NiSbSe4 (space group C2/m), at 1 GPa / r2SCAN+rVV10 / near-Fermi-level density of states (DOS, window half-width ≈ 0.2 eV) 0.614 states/eV per atom
LaZnGe (space group P63/mmc) / PBEsol / near-Fermi-level density of states (DOS, window half-width ≈ 0.2 eV) 0.739 states/eV per atom / Voigt–Reuss–Hill shear modulus 57.46 GPa / polycrystalline Young's modulus (Hill) 139.0 GPa / elastic constant C11 173.4 GPa / elastic constant C12 45.36 GPa / elastic constant C13 44.86 GPa
NbIrCoAl (space group P4_2/mmc) / PBEsol+SOC / near-Fermi-level density of states (DOS, window half-width ≈ 0.2 eV) 0.574 states/eV per atom / largest local magnetic moment (spin contribution) 1.356 μ_B / largest absolute orbital contribution to an atom's magnetic moment 0.012 μ_B
TiNbSe2Te2 (space group P3m1), on the lattice of HfNbSe2Te2 / HSE06 / near-Fermi-level density of states (DOS, window half-width ≈ 0.2 eV) 0.492 states/eV per atom
Co2Cu3Ni3 (space group Pm) / PBEsol / near-Fermi-level density of states (DOS, window half-width ≈ 0.2 eV) 1.000 states/eV per atom / spin polarization P close to the Fermi level -66.45 % / largest local magnetic moment (spin contribution) 1.703 μ_B
NiRu6Al (space group P4/mmm) / LDA / near-Fermi-level density of states (DOS, window half-width ≈ 0.2 eV) 1.267 states/eV per atom
CsCl-type CdO, at 6 GPa / r2SCAN+D3(BJ) / near-Fermi-level density of states (DOS, window half-width ≈ 0.2 eV) 0.219 states/eV per atom / mean carrier speed at the Fermi energy 1.553 10⁵ m/s
Hf2ZrCo (space group Cmc21), -0.8% uniaxial strain along [100] / r2SCAN-L / near-Fermi-level density of states (DOS, window half-width ≈ 0.2 eV) 1.239 states/eV per atom
ZrHg2Sb (space group I-4m2) / r2SCAN / near-Fermi-level density of states (DOS, window half-width ≈ 0.2 eV) 0.501 states/eV per atom / mean carrier speed at the Fermi energy 4.602 10⁵ m/s / Voigt–Reuss–Hill shear modulus 26.73 GPa / polycrystalline Young's modulus (Hill) 73.04 GPa / elastic constant C11 120.2 GPa / elastic constant C12 87.37 GPa
WN (space group P6_3/mmc) / HSE06 / near-Fermi-level density of states (DOS, window half-width ≈ 0.2 eV) 0.400 states/eV per atom
Nb4Mo2C3 (space group P3m1) / v2-sregTM / near-Fermi-level density of states (DOS, window half-width ≈ 0.2 eV) 0.422 states/eV per atom
FeNiS (space group P-3m1) / SOGGA / near-Fermi-level density of states (DOS, window half-width ≈ 0.2 eV) 0.830 states/eV per atom